Within DD-PBE0 on HSE06 geometries, a V_{N}-Ga_{Al} pair in wurtzite aluminum nitride (charge -2, spin 1/2, about Cs symmetry, nucleus: Al with 3 N at 1.94 to 1.96 Å, 2.71 Å from the atom with the most spin, mean of 2 alike) (remark: the isotropic part lacks core polarization) is found to have a ²⁷Al isotropic hyperfine coupling constant of 337 MHz and a ²⁷Al dipolar hyperfine coupling b (A_∥ = a_iso + 2b) of 19.7 MHz. A N_{O}-Ga_{Al} pair in sapphire (alumina) (charge +2, spin 1/2, about C1 symmetry, nucleus: Al with 5 O at 1.84 to 1.96 Å and 1 N at 2.10 Å, 2.1 Å from the atom with the most spin) was studied in DD-PBE0 on HSE06 geometries (remark: the isotropic part lacks core polarization), where its ²⁷Al isotropic hyperfine coupling constant equals -15.4 MHz and its ²⁷Al dipolar hyperfine coupling b (A_∥ = a_iso + 2b) equals 2.39 MHz.